First-principles data

Q: What does PBEsol give for orthorhombic GeSi3C3Sn [#25]?
A: The volume is 14 Å^3/atom.